Relaxed structures from a DFT study of Cd on Ga's site at the Ga core of the 30° Shockley partial in GaAs (F-43m)

They can include metastable forms and reference structures, such as a clean host or a free molecule. Learned potentials proposed many of the starting structures, and made any amorphous part.

The defect in the perfect supercell (As288CdGa287, charge +1), relaxed in r2SCAN:
576
Lattice="20.8284 -19.6372 0 20.8284 19.6372 0 0 0 16.0337" pbc="T T T"
As 20.828 -17.183 0
Ga 23.141 -16.368 0.001
As 16.2 -13.906 0.001
As 23.138 -13.913 0.001
Ga 18.514 -13.091 0.001
Ga 25.451 -13.096 0.002
As 11.571 -10.636 0
As 18.512 -10.636 0.001
As 25.448 -10.642 0.003
Ga 13.885 -9.82 0.001
Ga 20.826 -9.82 0.002
Ga 27.761 -9.824 0.001
As 13.885 -7.363 0
As 20.823 -7.365 0.001
As 27.735 -7.368 0.018
Ga 9.257 -6.547 0
Ga 16.199 -6.546 0.001
Ga 23.137 -6.549 0.002
As 9.258 -4.09 -0.001
As 16.2 -4.09 0
As 23.143 -4.093 0
Ga 4.628 -3.274 0
Ga 11.571 -3.273 0
Ga 18.515 -3.275 0.001
Ga 25.46 -3.279 0
As 4.629 -0.819 0
As 11.572 -0.817 0
As 18.516 -0.819 0
As 25.459 -0.822 0
As 32.393 -0.792 0.013
As 39.345 -0.818 -0.001
Ga 0 -0.003 0.001
Ga 6.942 -0.002 0.001
Ga 13.886 0.001 0
Ga 20.831 -0.002 0
Ga 27.774 -0.006 0
Ga 34.715 0.001 -0.001
As 6.943 2.453 0
As 13.886 2.458 0
As 20.83 2.454 0
As 27.772 2.452 0
As 34.715 2.461 0.001
Ga 9.256 3.272 0.002
Ga 16.201 3.273 0
Ga 23.144 3.271 0
Ga 30.084 3.272 0.001
Ga 37.03 3.274 0.001
As 9.257 5.727 0
As 16.201 5.728 -0.001
As 23.144 5.726 -0.001
As 30.085 5.729 0
Ga 18.514 6.548 0.001
Ga 25.457 6.544 0
Ga 32.399 6.544 0.001
Ga 11.57 6.556 0.001
As 18.514 9.003 -0.001
As 25.458 9 -0.001
Ga 13.901 9.815 0.031
Ga 20.827 9.819 0.001
Ga 27.77 9.818 0
As 27.773 12.273 -0.001
Ga 16.212 13.073 0.031
Ga 23.144 13.09 -0.001
As 23.144 15.546 -0.001
Ga 18.507 16.359 -0.001
As 13.946 12.238 0.093
Ga 19.67 -16.367 2.004
As 19.669 -13.911 2.005
As 26.613 -13.91 2.005
Ga 15.042 -13.091 2.005
Ga 21.982 -13.094 2.006
As 15.041 -10.635 2.005
As 21.98 -10.639 2.006
As 28.928 -10.636 2.003
Ga 10.413 -9.82 2.004
Ga 17.355 -9.819 2.006
Ga 24.293 -9.823 2.007
As 10.415 -7.363 2.003
As 17.354 -7.363 2.005
As 24.281 -7.367 2.012
As 31.248 -7.36 1.995
Ga 26.59 -6.552 2.016
Ga 33.58 -6.568 2.022
Ga 12.728 -6.546 2.004
Ga 19.669 -6.547 2.006
As 5.787 -4.091 2.003
As 12.729 -4.09 2.004
As 19.672 -4.092 2.004
As 26.614 -4.094 2.006
As 33.557 -4.099 1.996
Ga 8.1 -3.274 2.004
Ga 15.043 -3.273 2.004
Ga 21.987 -3.276 2.005
Ga 28.934 -3.283 1.997
Ga 35.869 -3.282 1.997
As 1.16 -0.818 2.004
As 8.101 -0.819 2.004
As 15.043 -0.816 2.004
As 21.987 -0.82 2.004
As 28.929 -0.822 2.005
As 35.872 -0.821 2.002
Ga 3.472 -0.001 2.005
Ga 10.414 -0.001 2.005
Ga 17.358 -0.002 2.004
Ga 24.302 -0.004 2.004
Ga 31.237 0.011 2.013
Ga 38.185 -0.004 2.002
As 3.472 2.454 2.005
As 10.414 2.454 2.005
As 17.359 2.454 2.003
As 24.301 2.452 2.004
As 31.24 2.466 2.008
As 38.185 2.454 2.004
Ga 5.785 3.272 2.005
Ga 12.727 3.273 2.005
Ga 19.673 3.272 2.005
Ga 26.615 3.269 2.005
Ga 33.557 3.273 2.006
As 12.729 5.728 2.004
As 19.673 5.727 2.003
As 26.615 5.726 2.004
As 33.557 5.73 2.005
Ga 8.099 6.546 2.004
Ga 15.05 6.528 2.016
Ga 21.986 6.545 2.004
Ga 28.927 6.545 2.005
As 15.056 8.974 2.021
As 21.988 9 2.003
As 28.929 9.001 2.003
Ga 10.416 9.821 2
Ga 17.361 9.816 2.01
Ga 24.3 9.818 2.004
As 17.393 12.272 2.021
As 24.304 12.273 2.002
Ga 19.694 13.089 2.016
Ga 26.616 13.091 2.003
As 19.675 15.546 2.002
Ga 21.986 16.364 2.004
As 20.828 -17.183 4.008
Ga 23.142 -16.366 4.009
As 16.198 -13.91 4.009
As 23.142 -13.911 4.009
Ga 18.512 -13.093 4.009
Ga 25.456 -13.092 4.009
As 11.571 -10.636 4.008
As 18.511 -10.637 4.009
As 25.456 -10.638 4.009
Ga 13.884 -9.819 4.009
Ga 20.825 -9.82 4.011
Ga 27.771 -9.82 4.008
As 13.884 -7.363 4.008
As 20.82 -7.365 4.012
As 27.77 -7.365 4.008
Ga 30.09 -6.554 4.001
Ga 9.258 -6.546 4.008
Ga 16.197 -6.546 4.008
Ga 23.132 -6.548 4.015
As 9.259 -4.091 4.008
As 16.2 -4.09 4.008
As 23.142 -4.092 4.01
As 30.088 -4.095 4.006
As 37.029 -4.093 4.005
Ga 4.63 -3.273 4.009
Ga 11.571 -3.274 4.009
Ga 18.515 -3.275 4.008
Ga 25.458 -3.276 4.009
Ga 32.405 -3.281 4
As 4.63 -0.818 4.008
As 11.572 -0.818 4.008
As 18.516 -0.82 4.007
As 25.457 -0.82 4.009
As 32.4 -0.82 4.007
As 39.343 -0.82 4.007
Ga -0.001 -0.002 4.008
Ga 6.943 0 4.009
Ga 13.886 -0.001 4.009
Ga 20.83 -0.002 4.008
Ga 27.771 -0.006 4.009
Ga 34.714 -0.005 4.006
As 6.944 2.455 4.009
As 13.887 2.455 4.009
As 20.83 2.453 4.007
As 27.771 2.452 4.009
As 34.714 2.453 4.008
Ga 9.257 3.274 4.009
Ga 16.204 3.262 4.013
Ga 23.144 3.271 4.008
Ga 30.082 3.276 4.013
Ga 37.028 3.27 4.008
As 9.258 5.729 4.008
As 16.208 5.714 4.016
As 23.145 5.726 4.007
As 30.084 5.731 4.01
Ga 11.572 6.547 4.009
Ga 18.518 6.542 4.011
Ga 25.457 6.543 4.008
Ga 32.398 6.545 4.01
As 11.573 9.003 4.007
As 18.522 8.997 4.011
As 25.459 8.999 4.007
Ga 13.891 9.814 4.011
Ga 20.834 9.816 4.011
Ga 27.771 9.818 4.008
As 13.892 12.27 4.03
As 20.849 12.271 4.015
As 27.775 12.274 4.006
Ga 16.206 13.085 4.009
Ga 23.156 13.091 4.012
As 23.146 15.546 4.008
Ga 18.514 16.36 4.007
Ga 19.67 -16.366 6.013
As 19.67 -13.91 6.013
As 26.614 -13.909 6.013
Ga 15.041 -13.093 6.013
Ga 21.984 -13.093 6.013
As 15.04 -10.636 6.013
As 21.984 -10.637 6.013
As 28.929 -10.635 6.013
Ga 10.413 -9.819 6.013
Ga 17.354 -9.819 6.013
Ga 24.298 -9.82 6.014
As 10.415 -7.363 6.012
As 17.35 -7.363 6.013
As 24.297 -7.365 6.013
As 31.242 -7.362 6.013
Ga 26.615 -6.55 6.014
Ga 33.56 -6.551 6.013
Ga 12.727 -6.546 6.013
Ga 19.663 -6.547 6.014
As 5.789 -4.091 6.012
As 12.729 -4.09 6.012
As 19.67 -4.091 6.013
As 26.616 -4.094 6.013
As 33.556 -4.092 6.011
Ga 8.101 -3.273 6.013
Ga 15.042 -3.274 6.013
Ga 21.985 -3.274 6.013
Ga 28.932 -3.281 6.013
Ga 35.871 -3.28 6.011
As 1.158 -0.819 6.012
As 8.102 -0.817 6.012
As 15.044 -0.818 6.013
As 21.986 -0.819 6.013
As 28.93 -0.822 6.012
As 35.871 -0.821 6.011
Ga 3.471 0 6.013
Ga 10.415 0 6.013
Ga 17.36 -0.007 6.014
Ga 24.3 -0.002 6.013
Ga 31.244 -0.006 6.012
Ga 38.185 -0.004 6.012
As 17.363 2.446 6.013
As 3.472 2.455 6.013
As 10.415 2.456 6.013
As 24.3 2.453 6.013
As 31.242 2.454 6.012
As 38.185 2.453 6.012
Ga 5.785 3.273 6.013
Ga 12.729 3.273 6.013
Ga 19.675 3.269 6.014
Ga 26.613 3.27 6.013
Ga 33.556 3.27 6.012
As 12.73 5.729 6.013
As 19.677 5.724 6.013
As 26.614 5.726 6.012
As 33.556 5.727 6.012
Ga 8.1 6.547 6.014
Ga 15.046 6.54 6.014
Ga 21.99 6.542 6.014
Ga 28.925 6.548 6.013
As 15.049 8.994 6.014
As 21.993 8.997 6.013
As 28.928 9.004 6.012
Ga 10.417 9.819 6.014
Ga 17.361 9.816 6.014
Ga 24.305 9.817 6.013
As 17.368 12.272 6.012
As 24.315 12.272 6.012
Ga 19.68 13.09 6.012
Ga 26.623 13.091 6.013
As 19.674 15.546 6.011
Ga 21.987 16.363 6.012
As 20.828 -17.183 8.016
Ga 23.142 -16.365 8.017
As 16.199 -13.91 8.016
As 23.142 -13.91 8.017
Ga 18.512 -13.093 8.017
Ga 25.456 -13.092 8.018
As 11.571 -10.635 8.016
As 18.511 -10.637 8.016
As 25.456 -10.637 8.017
Ga 13.884 -9.819 8.017
Ga 20.825 -9.82 8.017
Ga 27.771 -9.82 8.019
As 13.884 -7.362 8.017
As 20.82 -7.365 8.014
As 27.77 -7.364 8.018
Ga 30.09 -6.554 8.025
Ga 9.259 -6.546 8.018
Ga 16.197 -6.546 8.018
Ga 23.132 -6.548 8.013
As 9.259 -4.09 8.017
As 16.2 -4.089 8.017
As 23.142 -4.092 8.016
As 30.088 -4.094 8.018
As 37.029 -4.093 8.017
Ga 4.63 -3.273 8.016
Ga 11.571 -3.273 8.017
Ga 18.515 -3.275 8.018
Ga 25.458 -3.276 8.018
Ga 32.404 -3.28 8.022
As 4.631 -0.818 8.016
As 11.572 -0.817 8.017
As 18.516 -0.82 8.019
As 25.457 -0.82 8.016
As 32.399 -0.819 8.015
As 39.343 -0.819 8.016
Ga 0 -0.002 8.016
Ga 6.944 0 8.017
Ga 13.886 -0.001 8.018
Ga 20.83 -0.002 8.019
Ga 27.771 -0.006 8.017
Ga 34.714 -0.005 8.017
As 6.944 2.455 8.017
As 13.887 2.455 8.018
As 20.831 2.453 8.018
As 27.771 2.452 8.016
As 34.714 2.454 8.015
Ga 9.257 3.274 8.017
Ga 16.204 3.263 8.016
Ga 23.144 3.271 8.019
Ga 30.082 3.277 8.012
Ga 37.028 3.271 8.016
As 9.258 5.73 8.018
As 16.208 5.716 8.012
As 23.145 5.726 8.018
As 30.084 5.733 8.014
Ga 11.572 6.548 8.019
Ga 18.519 6.542 8.017
Ga 25.458 6.544 8.018
Ga 32.398 6.545 8.016
As 11.573 9.003 8.019
As 18.522 8.997 8.015
As 25.46 8.999 8.018
Ga 13.89 9.815 8.017
Ga 20.834 9.816 8.016
Ga 27.771 9.819 8.018
As 13.892 12.271 7.994
As 20.849 12.271 8.008
As 27.776 12.274 8.018
Ga 16.206 13.086 8.015
Ga 23.156 13.091 8.013
As 23.147 15.546 8.015
Ga 18.515 16.36 8.017
Ga 19.671 -16.366 10.021
As 19.669 -13.91 10.02
As 26.614 -13.91 10.021
Ga 15.042 -13.091 10.02
Ga 21.983 -13.094 10.021
As 15.042 -10.634 10.02
As 21.98 -10.639 10.02
As 28.929 -10.635 10.023
Ga 10.413 -9.82 10.021
Ga 17.356 -9.819 10.021
Ga 24.294 -9.822 10.021
As 10.415 -7.363 10.022
As 17.354 -7.362 10.021
As 24.281 -7.367 10.014
As 31.247 -7.359 10.03
Ga 26.591 -6.551 10.012
Ga 33.579 -6.566 10.003
Ga 12.728 -6.546 10.022
Ga 19.669 -6.547 10.022
As 5.787 -4.091 10.021
As 12.729 -4.089 10.021
As 19.672 -4.092 10.021
As 26.614 -4.094 10.02
As 33.556 -4.097 10.025
Ga 8.1 -3.274 10.021
Ga 15.043 -3.273 10.022
Ga 21.987 -3.275 10.022
Ga 28.934 -3.282 10.028
Ga 35.869 -3.281 10.026
As 1.16 -0.817 10.019
As 8.101 -0.818 10.021
As 15.044 -0.816 10.022
As 21.988 -0.82 10.022
As 28.929 -0.821 10.019
As 35.872 -0.82 10.021
Ga 3.473 0 10.02
Ga 10.414 -0.001 10.021
Ga 17.358 -0.001 10.023
Ga 24.302 -0.004 10.023
Ga 31.237 0.014 10.01
Ga 38.185 -0.003 10.022
As 3.472 2.455 10.02
As 10.415 2.455 10.021
As 17.359 2.454 10.023
As 24.302 2.452 10.022
As 31.24 2.469 10.015
As 38.185 2.455 10.02
Ga 5.786 3.273 10.021
Ga 12.727 3.274 10.022
Ga 19.673 3.272 10.023
Ga 26.615 3.269 10.022
Ga 33.557 3.274 10.018
As 12.729 5.729 10.023
As 19.674 5.727 10.023
As 26.615 5.726 10.021
As 33.557 5.731 10.02
Ga 8.099 6.547 10.023
Ga 15.049 6.53 10.014
Ga 21.987 6.545 10.022
Ga 28.927 6.545 10.021
As 15.055 8.977 10.008
As 21.988 9 10.022
As 28.929 9.001 10.021
Ga 10.416 9.823 10.027
Ga 17.361 9.817 10.018
Ga 24.301 9.818 10.022
As 17.394 12.273 10.002
As 24.304 12.273 10.021
Ga 19.695 13.09 10.009
Ga 26.616 13.091 10.022
As 19.676 15.547 10.02
Ga 21.987 16.365 10.02
As 13.948 12.24 11.927
As 20.829 -17.183 12.024
Ga 23.142 -16.367 12.025
As 16.2 -13.905 12.024
As 23.139 -13.912 12.025
Ga 18.514 -13.091 12.025
Ga 25.452 -13.096 12.025
As 11.571 -10.636 12.025
As 18.512 -10.635 12.025
As 25.448 -10.641 12.024
Ga 13.885 -9.819 12.025
Ga 20.826 -9.82 12.026
Ga 27.762 -9.823 12.027
As 13.885 -7.362 12.025
As 20.823 -7.364 12.025
As 27.735 -7.367 12.008
Ga 30.05 -6.569 12.033
Ga 9.257 -6.546 12.026
Ga 16.199 -6.546 12.026
Ga 23.137 -6.548 12.026
As 9.258 -4.09 12.025
As 16.201 -4.089 12.025
As 23.144 -4.093 12.025
As 30.093 -4.1 12.026
As 37.027 -4.095 12.028
Ga 4.628 -3.274 12.025
Ga 11.571 -3.273 12.026
Ga 18.515 -3.274 12.026
Ga 25.46 -3.279 12.027
Ga 32.403 -3.246 12.027
As 4.629 -0.819 12.025
As 11.572 -0.816 12.025
As 18.516 -0.819 12.026
As 25.46 -0.822 12.025
As 32.392 -0.788 12.009
As 39.346 -0.818 12.024
Ga 0.001 -0.002 12.024
Ga 6.943 -0.001 12.025
Ga 13.886 0.001 12.026
Ga 20.831 -0.002 12.027
Ga 27.775 -0.006 12.026
Ga 34.715 0.003 12.024
As 6.943 2.454 12.025
As 13.886 2.458 12.026
As 20.83 2.454 12.026
As 27.772 2.452 12.025
As 34.716 2.462 12.023
Ga 9.256 3.273 12.025
Ga 16.201 3.273 12.028
Ga 23.144 3.271 12.027
Ga 30.084 3.273 12.025
Ga 37.03 3.275 12.024
As 9.257 5.728 12.027
As 16.201 5.729 12.027
As 23.144 5.727 12.026
As 30.085 5.73 12.025
Ga 18.514 6.548 12.026
Ga 25.457 6.544 12.026
Ga 32.399 6.545 12.025
Ga 11.57 6.556 12.027
As 11.573 9.011 12.033
As 18.515 9.003 12.026
As 25.458 9 12.025
Ga 13.899 9.816 12.003
Ga 20.828 9.82 12.025
Ga 27.77 9.818 12.026
As 20.833 12.275 12.025
As 27.774 12.274 12.025
Ga 16.214 13.075 11.994
Ga 23.144 13.09 12.026
As 23.144 15.546 12.024
Ga 18.508 16.36 12.024
Ga 19.678 -16.358 14.029
As 19.672 -13.904 14.029
As 26.6 -13.924 14.03
Ga 15.043 -13.092 14.03
Ga 21.986 -13.091 14.03
As 28.902 -10.666 14.03
As 15.042 -10.635 14.029
As 21.982 -10.636 14.03
Ga 10.413 -9.82 14.03
Ga 17.356 -9.819 14.03
Ga 24.296 -9.821 14.031
Ga 31.201 -9.825 14.032
As 10.415 -7.363 14.029
As 17.355 -7.363 14.03
As 24.291 -7.365 14.03
As 31.126 -7.403 14.029
Ga 26.607 -6.553 14.031
Ga 12.728 -6.546 14.03
Ga 19.669 -6.547 14.031
Cd 33.552 -6.547 14.03
As 5.787 -4.091 14.029
As 12.729 -4.089 14.029
As 19.672 -4.092 14.03
As 26.617 -4.095 14.03
As 33.563 -3.959 14.025
Ga 8.1 -3.273 14.03
Ga 15.043 -3.273 14.03
Ga 21.987 -3.276 14.03
Ga 28.936 -3.284 14.03
Ga 35.87 -3.24 14.028
As 1.156 -0.821 14.028
As 8.101 -0.817 14.029
As 15.044 -0.816 14.03
As 21.988 -0.82 14.03
As 28.931 -0.823 14.029
As 35.893 -0.784 14.028
Ga 3.469 -0.006 14.03
Ga 10.414 0.001 14.03
Ga 17.359 -0.001 14.03
Ga 24.303 -0.004 14.03
Ga 31.243 0 14.029
Ga 38.2 0.018 14.029
As 3.466 2.448 14.029
As 10.415 2.457 14.03
As 17.359 2.454 14.03
As 24.302 2.452 14.03
As 31.242 2.459 14.029
As 38.194 2.471 14.029
Ga 5.779 3.262 14.03
Ga 12.728 3.277 14.031
Ga 19.673 3.273 14.03
Ga 26.615 3.269 14.03
Ga 33.557 3.272 14.029
As 12.729 5.734 14.03
As 19.672 5.728 14.03
As 26.615 5.726 14.029
As 33.557 5.73 14.029
Ga 8.082 6.526 14.031
Ga 21.986 6.546 14.03
Ga 28.927 6.545 14.03
Ga 15.042 6.556 14.031
As 15.038 9.011 14.031
As 21.986 9.001 14.029
As 28.929 9.001 14.029
Ga 17.351 9.825 14.03
Ga 24.299 9.818 14.03
As 17.351 12.279 14.029
As 24.304 12.273 14.029
Ga 19.663 13.087 14.029
Ga 26.615 13.091 14.03
As 19.67 15.545 14.028
Ga 21.982 16.36 14.029
Ga 30.049 -6.57 16.028
As 30.093 -4.101 16.031
As 37.026 -4.096 16.027
Ga 32.403 -3.251 16.029
As 11.574 9.011 16.028
As 20.833 12.274 16.032
